Simulation summary

Crystal & Space group & System & Theory & Surface energy γ [J/m²] \\
\hline
NiAs-type VP & - & (10-10) surface plane & r²SCAN+rVV10 & 1.9 \\
LaZn2PN4 & I-42m & (103) surface & r2SCAN meta-GGA & 1.7 \\